Calculated properties

Task: estimate the a dielectric-dependent hybrid with spin–orbit coupling result for the interface of β-Al0.25In0.25Ga1.5O3 with β-Al1.5In0.5O3, coherently strained to (010)-oriented β-Al0.75In0.5Ga0.75O3.
Answer: ΔEc (β-Al1.5In0.5O3 relative to β-Al0.25In0.25Ga1.5O3) 0.820 eV, calculated band gap of β-Al0.25In0.25Ga1.5O3 4.91 eV and calculated band gap of β-Al1.5In0.5O3 5.98 eV

Q: What does HSE06 with spin–orbit coupling give for Zn0.5625Cd0.4375Se/ZnSe0.5Te0.5 on InP(001)?
A: The ΔEc (ZnSe0.5Te0.5 relative to Zn0.5625Cd0.4375Se) is 0.688 eV, the ΔEv (Zn0.5625Cd0.4375Se relative to ZnSe0.5Te0.5) is -0.527 eV, the calculated band gap of Zn0.5625Cd0.4375Se is 1.78 eV and the calculated band gap of ZnSe0.5Te0.5 is 1.94 eV.

Q: What does HSE06 with spin–orbit coupling give for the interface of In0.5Al0.0625Ga0.4375As with GaAs0.4375Sb0.5625, coherently strained to (001)-oriented InP?
A: The ΔEc (GaAs0.4375Sb0.5625 relative to In0.5Al0.0625Ga0.4375As) is 0.424 eV, the ΔEv (In0.5Al0.0625Ga0.4375As relative to GaAs0.4375Sb0.5625) is -0.473 eV, the calculated band gap of In0.5Al0.0625Ga0.4375As is 0.742 eV and the calculated band gap of GaAs0.4375Sb0.5625 is 0.693 eV.

Q: What does HSE06 with spin–orbit coupling give for the interface of Al0.625Ga0.375N with Al0.875Ga0.125N, coherently strained to (0001)-oriented Al0.625Ga0.375N?
A: The ΔEc (Al0.875Ga0.125N relative to Al0.625Ga0.375N) is 0.373 eV, the calculated band gap of Al0.625Ga0.375N is 4.61 eV and the calculated band gap of Al0.875Ga0.125N is 5.13 eV.

Q: What does HSE06 with spin–orbit coupling give for the interface of In0.3125Ga0.6875N with In0.375Al0.1875Ga0.4375N, coherently strained to (10−10)-oriented In0.0625Ga0.9375N?
A: The ΔEc (In0.375Al0.1875Ga0.4375N relative to In0.3125Ga0.6875N) is 0.0519 eV, the calculated band gap of In0.3125Ga0.6875N is 2.10 eV and the calculated band gap of In0.375Al0.1875Ga0.4375N is 2.36 eV.

Task: estimate the HSE06 with spin–orbit coupling result for the interface of GaSb with In0.3125Al0.6875As, coherently strained to (001)-oriented AlAs0.55Sb0.45.
Answer: ΔEc (In0.3125Al0.6875As relative to GaSb) -0.103 eV, ΔEv (GaSb relative to In0.3125Al0.6875As) 1.15 eV, calculated band gap of GaSb 0.650 eV and calculated band gap of In0.3125Al0.6875As 1.70 eV

Q: What does HSE06 with spin–orbit coupling give for the interface of CdSe with Zn0.25Mg0.75Se0.625Te0.375, coherently strained to (001)-oriented Zn0.125Cd0.875Se?
A: The ΔEc (Zn0.25Mg0.75Se0.625Te0.375 relative to CdSe) is 1.20 eV, the ΔEv (CdSe relative to Zn0.25Mg0.75Se0.625Te0.375) is 0.00418 eV, the calculated band gap of CdSe is 1.37 eV and the calculated band gap of Zn0.25Mg0.75Se0.625Te0.375 is 2.58 eV.

Task: estimate the HSE06 with spin–orbit coupling result for the interface of In0.3125Ga0.6875As with Al0.1875Ga0.8125As0.4375Sb0.5625, coherently strained to (001)-oriented In0.375Al0.625As.
Answer: ΔEc (Al0.1875Ga0.8125As0.4375Sb0.5625 relative to In0.3125Ga0.6875As) 0.677 eV, ΔEv (In0.3125Ga0.6875As relative to Al0.1875Ga0.8125As0.4375Sb0.5625) -0.398 eV, calculated band gap of In0.3125Ga0.6875As 0.719 eV and calculated band gap of Al0.1875Ga0.8125As0.4375Sb0.5625 0.997 eV

Task: estimate the HSE06 with spin–orbit coupling result for the interface of ZnTe with MgSe, coherently strained to (001)-oriented GaSb.
Answer: ΔEc (MgSe relative to ZnTe) -0.228 eV, ΔEv (ZnTe relative to MgSe) 1.63 eV, calculated band gap of ZnTe 1.96 eV and calculated band gap of MgSe 3.36 eV

Task: estimate the HSE06 with spin–orbit coupling result for the interface of GaSb with In0.0625Al0.9375As, coherently strained to (001)-oriented In0.535Al0.465As.
Answer: ΔEc (In0.0625Al0.9375As relative to GaSb) -0.247 eV, ΔEv (GaSb relative to In0.0625Al0.9375As) 1.25 eV, calculated band gap of GaSb 0.650 eV and calculated band gap of In0.0625Al0.9375As 1.65 eV

Q: What does HSE06 with spin–orbit coupling give for the interface of Zn0.5625Cd0.4375Se with Zn0.25Cd0.125Mg0.625Se, coherently strained to (001)-oriented InP?
A: The ΔEc (Zn0.25Cd0.125Mg0.625Se relative to Zn0.5625Cd0.4375Se) is 0.544 eV, the ΔEv (Zn0.5625Cd0.4375Se relative to Zn0.25Cd0.125Mg0.625Se) is 0.498 eV, the calculated band gap of Zn0.5625Cd0.4375Se is 1.78 eV and the calculated band gap of Zn0.25Cd0.125Mg0.625Se is 2.82 eV.

Task: estimate the HSE06 with spin–orbit coupling result for the interface of In0.1875Ga0.8125Sb with AlAs0.25Sb0.75, coherently strained to (001)-oriented AlAs0.25Sb0.75.
Answer: ΔEc (AlAs0.25Sb0.75 relative to In0.1875Ga0.8125Sb) 0.300 eV, ΔEv (In0.1875Ga0.8125Sb relative to AlAs0.25Sb0.75) 0.705 eV, calculated band gap of In0.1875Ga0.8125Sb 0.468 eV and calculated band gap of AlAs0.25Sb0.75 1.47 eV

Task: estimate the HSE06 with spin–orbit coupling result for the interface of InAs with In0.1875Al0.8125As0.5Sb0.5, coherently strained to (001)-oriented In0.1875Al0.8125As0.5Sb0.5.
Answer: ΔEc (In0.1875Al0.8125As0.5Sb0.5 relative to InAs) 1.19 eV, ΔEv (InAs relative to In0.1875Al0.8125As0.5Sb0.5) 0.0534 eV, calculated band gap of InAs 0.315 eV and calculated band gap of In0.1875Al0.8125As0.5Sb0.5 1.55 eV

Q: What does HSE06 with spin–orbit coupling give for In0.25Ga0.75As/Al0.4375Ga0.5625As on GaAs(001)?
A: The ΔEc (Al0.4375Ga0.5625As relative to In0.25Ga0.75As) is 0.608 eV, the ΔEv (In0.25Ga0.75As relative to Al0.4375Ga0.5625As) is 0.358 eV, the calculated band gap of In0.25Ga0.75As is 0.950 eV and the calculated band gap of Al0.4375Ga0.5625As is 1.92 eV.

Q: What does HSE06 with spin–orbit coupling give for the interface of GaAs0.9375P0.0625 with In0.25Al0.125Ga0.625As, coherently strained to (001)-oriented GaAs?
A: The ΔEc (In0.25Al0.125Ga0.625As relative to GaAs0.9375P0.0625) is -0.140 eV, the ΔEv (GaAs0.9375P0.0625 relative to In0.25Al0.125Ga0.625As) is -0.0590 eV, the calculated band gap of GaAs0.9375P0.0625 is 1.35 eV and the calculated band gap of In0.25Al0.125Ga0.625As is 1.16 eV.

Task: estimate the HSE06 with spin–orbit coupling result for the interface of ZnSe with Hg0.375Zn0.625S0.6875Se0.3125, coherently strained to (001)-oriented GaAs.
Answer: ΔEc (Hg0.375Zn0.625S0.6875Se0.3125 relative to ZnSe) -0.824 eV, ΔEv (ZnSe relative to Hg0.375Zn0.625S0.6875Se0.3125) 0.115 eV, calculated band gap of ZnSe 2.32 eV and calculated band gap of Hg0.375Zn0.625S0.6875Se0.3125 1.61 eV